Calculated properties

NbW2Ge2Si4 in Fmm2 was studied in WC+SOC, where its average DOS within approximately ±0.2 eV of the Fermi level equals 0.288 states/eV per atom.